Computed values

Q: What does DFT (r2SCAN) give for Ga replacing Si (Ga_Si) in beta-silicon carbide?
A: The distance between Ga and its nearest neighbor C in the -1 charge state is 1.99 Å and the Ga off-site displacement, q = -1 is 0.00 Å.